Computed values

Compound & Symmetry & Case & experiment & Theory & Remark & Result \\
\hline
WNbS4 & P-6m2 & - & - & optB86b-vdW & - & atomic volume 18.7 Å³/atom \\
NbLiNaSe2 & P3m1 & - & - & DFT-PBEsol & - & electronic DOS in a window of about ±0.2 eV centered on the Fermi energy 0.400 states/eV per atom \\
CdZn3S4 & P3m1 & +2% biaxial strain in the (0001) plane, other dimensions held & - & PET-OMAD-S (machine-learned potential) & - & strain energy 7.867 meV/atom; average of the two in-plane principal stresses (tension taken as positive) 2.963 GPa \\
V3YSr2O8 & P4/mmm & - & - & DFT (r2SCAN) & - & maximum site-projected spin moment 1.870 Bohr magnetons \\
Li3V3S5Se & Cm & +0.75% biaxial strain in the (001) plane & - & DFT-PBE & - & electronic DOS in a window of about ±0.4 eV centered on the Fermi energy 0.496 states/eV per atom \\
In3GaSe4 & - & sheet, +1% biaxial strain in its plane & - & DFT-PBEsol & doubtful & CBM depth below vacuum 4.43 eV \\
AgGaOTe & R3m & - & - & DFT (LDA) & doubtful & mean Fermi speed 6.522 10⁵ m/s \\
SnMgN2 & P3m1 & same cell size and shape as MgGeN2 & - & DFT-PBE & - & ⟨dNN⟩ 1.972 Å; mean first-shell distance at the Sn site 1.953 Å \\
GaAlAs2 & Pmc21 & - & - & revTPSS & - & computed band-gap energy 1.14 eV \\
PtSrAs & P63/mmc & uniaxially strained by -2.4% along [1-100] & - & DFT-PBE & - & mean ε_trans 0.894 % \\
Zr3Cl4F2 & - & two-dimensional (2D) nanosheet, in-plane uniaxial ε = -1.5%, ⊥ shortest lattice translation & - & DFT-PBEsol & - & CBM depth below vacuum 2.99 eV \\
In4P2AsSb & Cm & - & - & GFN1-xTB (tight binding) & without LO-TO splitting & ω_max(Γ) 328 1/cm \\
NiO & - & two-dimensional (2D) nanosheet & - & DFT-PBE & - & minimum optical phonon frequency ω_min at the Γ point (imaginary modes negative) 38.03 1/cm \\
wurtzite LiF & - & +1% (0001) biaxial strain & unstrained LiF (Fm-3m): band gap = 14.2 eV (bulk) & DFT (r2SCAN) & - & computed direct gap Eg,dir 8.449 eV \\
TiTlCsCl6 & P3m1 & - & - & DFT-PBEsol & - & Voigt–Reuss–Hill shear modulus 5.43 GPa; VRH Young's modulus 13.88 GPa; elastic constant C11 29.24 GPa; elastic constant C12 11.88 GPa; elastic constant C13 3.13 GPa \\
Ga3Al3As5Sb & P3m1 & +1% biaxial strain in the (0001) plane & - & DFT-PBEsol & - & atomic volume 24.1 Å³/atom \\
TiHfBiKO6 & F-43m & - & - & DFT (r2SCAN) & without LO-TO splitting & ω_max(Γ) 874 1/cm \\
Li2ReCl6 & R-3 & - & - & rVV10 & not the ground state & hole conductivity effective mass (directional harmonic mean) 2.131 m₀; Voigt–Reuss–Hill shear modulus 11.52 GPa; VRH Young's modulus 29.94 GPa; elastic constant C11 36.35 GPa; elastic constant C12 16.24 GPa; elastic constant C13 17.07 GPa \\
Ni4PtPd2Fe & P4mm & - & - & DFT (r2SCAN) & - & electronic DOS in a window of about ±0.2 eV centered on the Fermi energy 0.983 states/eV per atom; degree of spin polarisation around EF -68.46 %; maximum site-projected spin moment 3.278 Bohr magnetons \\
MgS & P63mc & +3% (0001) biaxial strain & - & HSE06@PBE & - & computed band-gap energy 4.07 eV \\
Nb2ZrHfO8 & P422 & - & - & DFT-PBE & - & atomic volume 11.2 Å³/atom \\
PtSSe & - & two-dimensional (2D) nanosheet, strained +1.2% along both in-plane axes & - & GFN1-xTB (tight binding) & - & strain energy 2.559 meV/atom; avg. in-plane σ2D (tension > 0) 0.861 N/m \\
ZrHfO4 & P-4m2 & - & - & GW (G0W0 from PBEsol) & - & computed band-gap energy 5.95 eV \\
GaZnTi4C2 & P-6m2 & - & - & DFT-PBE & - & electronic DOS in a window of about ±0.2 eV centered on the Fermi energy 0.598 states/eV per atom \\
CoNiCu & P3m1 & - & - & PET-OMat-S (machine-learned potential) & - & elastic constant C44 62.84 GPa; Poisson's ratio (Voigt–Reuss–Hill average) 0.314; longitudinal sound velocity vl (polycrystalline) 5.553 km/s; polycrystalline transverse sound velocity 2.893 km/s; elastic-constant Debye temperature TD 431.7 K \\
Ni2CoPtB2 & Fmm2 & same cell size and shape as FeCoNi2B2 & - & rVV10 & - & net magnetization 0.14 Bohr magnetons per atom \\
ZnSiN2 & R3m & - & - & DFT-PBEsol & - & average electron effective mass 0.22 m₀ \\
Mg2SiO4 & Fd-3m & +2% uniaxial strain along [001], other dimensions held & - & rigid-ion Morse (force field) & - & strain energy 3.363 meV/atom; uniaxial stress (tension positive) 5.370 GPa \\
Co3PtGe2Si2 & Pm & uniaxially strained by -2% along [001] & - & DFT (r2SCAN) & - & a 5.303 Å; b 3.311 Å; c 5.904 Å; mass per unit volume 9.185 g/cm^3; ⟨dNN⟩ 2.314 Å; distance from cobalt to the closest atom in its first coordination shell 2.222 Å \\
PdPtSe4O10 & P-1 & +2.4% uniaxial strain along [001] & - & vdW-DF-cx & - & computed band-gap energy 0.69 eV \\
SnZnPAs & I212121 & -3% (001) biaxial strain & - & MACE-MPA-0 (machine-learned potential) & - & strain energy 11.29 meV/atom; average of the two in-plane principal stresses (tension taken as positive) -2.436 GPa \\
PdNi & P63/mmc & - & - & DFT-PBE & - & minimum optical phonon frequency ω_min at the Γ point (imaginary modes negative) 69.66 1/cm \\